Computed values

[r²SCAN] YSc (Cm): net magnetization = 0.0 Bohr magnetons per atom
[r²SCAN+U] NiInPuO6 (P-31c): net magnetization = 0.0 Bohr magnetons per atom
[r²SCAN] CaPdF5 (Immm): net magnetization = 0.0 Bohr magnetons per atom
[r²SCAN] NiAgZn2 (P4/mmm): net magnetization = 0.1 Bohr magnetons per atom